First-principles data

crystal & symmetry & theory & result \\
\hline
Zn$_2$Ag$_9$Ba$_3$ & Immm & DFT (r2SCAN) & mean Ba Bader volume 28.5 Å3; mean Ag Bader volume 24.5 Å3; mean Zn Bader volume 19.0 Å3 \\
CoCeRbO$_4$ & P2$_1$/m & r2SCAN+U & nearest-neighbour bond length d(Co–O) 1.77 Å; nearest-neighbour bond length d(Ce–O) 2.14 Å; nearest-neighbour bond length d(Rb–O) 2.75 Å \\
Ni2O(SO4) & C2/m & hybrid DFT (HSE06) & theoretical bandgap 4.0 eV \\
Mg$_3$Ra$_2$H$_{10}$ & C2/m & DFT (r2SCAN) & nearest-neighbour bond length d(Mg–H) 1.89 Å; nearest-neighbour bond length d(Ra–H) 2.71 Å \\
Pd$_5$MgYAs$_2$ & P4/mmm & DFT (r2SCAN) & volume-normalised absorption cross-section of a small spherical particle in water over 400–700 nm 20 μm²/μm³; volume-normalised absorption cross-section of a small spherical particle in water over 700–1350 nm 4.0 μm²/μm³ \\
InAgSe$_2$ & Pna2$_1$ & r2SCAN+rVV10 & average electron effective mass 0.08 mₑ \\
NbCsF$_6$ & R-3 & r2SCAN shifted to the HSE06 gap & refractive index perpendicular to the c axis at 589 nm 1.54; refractive index along the c axis at 589 nm 1.55 \\
Zn$_2$Au$_4$Sr & I4/mmm & DFT (r2SCAN) & C11 129 GPa; C12 95.9 GPa; C13 62.7 GPa; C33 175 GPa; C44 16.0 GPa; C66 13.2 GPa \\
Al$_2$BaSb$_2$O$_7$ & R32 & DFT (r2SCAN) & Pugh's ratio B/G 2.48; v$_l$ 4.62 km s⁻¹; transverse sound velocity 2.37 km s⁻¹; average sound velocity 2.65 km s⁻¹; Θ$_D$ 306 K; minimum lattice thermal conductivity 0.78 W m-1 K-1 \\
VInCu$_2$Se$_4$ & Ama2 & DFT (r2SCAN) & DOS-weighted average of E − E$_{VBM}$ over occupied V 3d states -2.45 eV; selenium 4p occupation number per atom 4.6; DOS-weighted average of E − E$_{VBM}$ over occupied Se 4p states -3.02 eV \\
Pd$_2$RhLa$_3$ & Cmmm & DFT (r2SCAN) & volume per atom 24 Å³/atom \\
Pt$_9$VMg$_2$ & P4/mmm & DFT (r2SCAN) & V-site μ$_{spin}$ magnitude (incl. SOC) 1.04 μB \\